Q: What does DFT-r2SCAN give for a Zn atom (bonded to 4 O; 3.14 Å from the defect) at an O vacancy (charge 0; the missing O was bonded to 1 Ga and 3 Zn; nearest metals Zn at 1.5 Å, Ga at 1.7 Å, Zn at 2.0 Å, Zn at 3.1 Å and Zn at 3.2 Å) in Ga-Zn-O in the amorphous phase (Ga:Zn at. ratio 1:2) (remark: not checked against measurements; a learned potential made the glass; with the core hole its sign may differ)?
A: The initial-state contribution to the Zn 1s binding energy shift from the average over Zn atoms in the defect-free film is 0.23 eV and the Zn 1s BE shift (initial state only, same atom, defective minus pristine) is -0.03 eV.

Q: What does DFT-r2SCAN give for a Zn atom (bonded to 4 O; 3.65 Å from the defect) at an O vacancy (charge 0; the missing O was bonded to 1 Ga and 2 Zn; nearest metals Zn at 1.6 Å, Ga at 1.7 Å, Zn at 1.8 Å, Zn at 2.7 Å and Zn at 3.3 Å) in InGaZnO4 in the amorphous state (remark: not checked against measurements; a learned potential made the glass; with the core hole its sign may differ)?
A: The initial-state contribution to the Zn 1s binding energy shift from the average over Zn atoms in the defect-free film is 0.27 eV and the Zn 1s BE shift (initial state only, same atom, defective minus pristine) is 0.01 eV.

Task: estimate the DFT-r2SCAN result for a Zn atom (bonded to 4 O; 3.36 Å from the defect) at interstitial H (charge -1; as H on metal; nearest metals Zn at 1.6 Å, In at 2.1 Å, Zn at 2.6 Å, Zn at 3.2 Å and Zn at 3.2 Å) in amorphous In-Zn oxide (In:Zn = 1:5) (remark: not checked against measurements; a learned potential made the glass; usually not the lowest form at this charge; without the cell's charged background, about 0.2 eV higher per unit of positive charge; with the core hole its sign may differ).
Answer: initial-state contribution to the Zn 1s binding energy shift from the average over Zn atoms in the defect-free film 0.01 eV and Zn 1s BE shift (initial state only, same atom, defective minus pristine) -0.06 eV

Task: estimate the DFT-r2SCAN result for a Zn atom (bonded to 4 O; 3.97 Å from the defect) at an O vacancy holding one H (charge +1; as H on metal; the missing O was bonded to 1 Ga and 2 Zn; nearest metals Ga at 1.7 Å, Zn at 1.9 Å, Zn at 2.9 Å, Ga at 3.4 Å and Zn at 3.4 Å) in amorphous In-Ga-Zn oxide (In:Ga:Zn = 1:1:4) (remark: not checked against measurements; a learned potential made the glass; without the cell's charged background, about 0.2 eV higher per unit of positive charge; with the core hole its sign may differ).
Answer: initial-state contribution to the Zn 1s binding energy shift from the average over Zn atoms in the defect-free film -0.20 eV and Zn 1s BE shift (initial state only, same atom, defective minus pristine) -0.01 eV

Task: estimate the DFT-r2SCAN result for a Zn atom (bonded to 4 O; 3.67 Å from the defect) at interstitial H (charge -1; as H on metal; nearest metals In at 1.8 Å, In at 2.0 Å, In at 2.8 Å, In at 3.0 Å and In at 3.4 Å) in In-Ga-Zn oxide (amorphous, 3:1:2 metal atomic ratio) (remark: not checked against measurements; a learned potential made the glass; usually not the lowest form at this charge; includes a lasting rearrangement of the glass; without the cell's charged background, about 0.2 eV higher per unit of positive charge; with the core hole its sign may differ).
Answer: initial-state contribution to the Zn 1s binding energy shift from the average over Zn atoms in the defect-free film 0.04 eV and Zn 1s BE shift (initial state only, same atom, defective minus pristine) -0.07 eV

Task: estimate the DFT-r2SCAN result for a Zn atom (with a share of the trapped electrons; neighbours O at 1.88, 2.01 and 2.14 Å; nearest metal Ga at 2.44 Å; 1.4 Å from the defect) at an O vacancy (charge 0; the missing O was bonded to 1 Ga and 3 Zn; nearest metals Zn at 1.4 Å, Ga at 1.6 Å, Zn at 2.0 Å, Zn at 2.0 Å and Ga at 3.1 Å) in In-Ga-Zn oxide (amorphous, 1:3:2 metal atomic ratio) (remark: not checked against measurements; a learned potential made the glass; with the core hole its sign may differ).
Answer: initial-state contribution to the Zn 1s binding energy shift from the average over Zn atoms in the defect-free film 0.76 eV and Zn 1s BE shift (initial state only, same atom, defective minus pristine) 0.93 eV

Task: estimate the DFT-r2SCAN result for a Zn atom (bonded to 5 O; to 4 O without the defect; 3.15 Å from the defect) at an O vacancy holding two H (charge 0; as two H on metals; the missing O was bonded to 2 In and 2 Zn; nearest metals Zn at 2.1 Å, Zn at 2.2 Å, In at 2.2 Å, In at 2.5 Å and Zn at 3.5 Å) in In-Ga-Zn oxide (amorphous, 1:1:2 metal atomic ratio) (remark: not checked against measurements; a learned potential made the glass; with the core hole its sign may differ).
Answer: initial-state contribution to the Zn 1s binding energy shift from the average over Zn atoms in the defect-free film -0.09 eV and Zn 1s BE shift (initial state only, same atom, defective minus pristine) -0.14 eV

Q: What does DFT-r2SCAN give for a Zn atom (bonded to 4 O; 3.75 Å from the defect) at an O vacancy holding two H (charge +2; as one H on metal and a hydroxyl; the missing O was bonded to 1 Ga and 3 Zn; nearest metals Ga at 1.7 Å, Zn at 2.0 Å, Zn at 2.1 Å, Zn at 2.4 Å and Ga at 3.3 Å) in In-Ga-Zn oxide (amorphous, 1:3:6 metal atomic ratio) (remark: not checked against measurements; a learned potential made the glass; includes a lasting rearrangement of the glass; without the cell's charged background, about 0.2 eV higher per unit of positive charge; with the core hole its sign may differ)?
A: The initial-state contribution to the Zn 1s binding energy shift from the average over Zn atoms in the defect-free film is -0.07 eV and the Zn 1s BE shift (initial state only, same atom, defective minus pristine) is 0.47 eV.